Crystal & Symmetry & Functional & Shear modulus [GPa] & Young's modulus of elasticity [GPa] & Transverse contraction ratio & Crystallographic density D$_{x}$ [g/cm^3] & K [GPa] & Universal anisotropy index A^U & experimental value \\
\hline
TaMoTe4 & Pmn21 & r2SCAN+rVV10 & 21.4 & 55.9 & 0.31 & 8.36 & 42.8 & 8.2 & - \\
K$_{3}$BP$_{2}$ & C2/c, No. 15 & r2SCAN+rVV10 & 9.6 & 25.2 & 0.31 & 1.86 & 21.7 & 1.7 & K3BP2 (monoclinic): density = 1.802 g/cm³ (single crystal, X-ray density) \\
TaMo2Te6 & C2/m & r2SCAN+rVV10 & 20.3 & 51.2 & 0.26 & 7.94 & 28.0 & 6.3 & - \\
CH4LiO3P & P21/c & r2SCAN+rVV10 & 8.7 & 22.8 & 0.31 & 1.75 & 19.4 & 0.85 & - \\
SnRh$_{3}$Mg$_{2}$ & Cmmm, No. 65 & r2SCAN & 82.9 & 210 & 0.26 & 8.60 & 148 & 0.10 & - \\
B20 BeAu & - & r2SCAN & 49.0 & 134 & 0.36 & 13.3 & 160 & 0.00 & - \\
LaY5Ag4 & P4/mmm & r2SCAN & 26.8 & 69.2 & 0.29 & 6.43 & 54.4 & 0.16 & - \\
NiBa$_{2}$Si$_{3}$ & Fmmm, No. 69 & r2SCAN & 37.2 & 92.9 & 0.25 & 4.68 & 60.8 & 0.20 & - \\